formula & symmetry & functional & long-wavelength refractive index & high-frequency relative permittivity & refractive index at a wavelength of 589 nm & birefringence Δn at long wavelengths & birefringence (λ = 589 nm) & energy at which direct absorption first reaches 1 per micrometre [eV] \\
\hline
Pa2IBr8 & C2/m & r2SCAN+rVV10 shifted to the HSE06 gap & 2.26 & 5.10 & 2.01 & 0.728 & 0.357 & 0.82 \\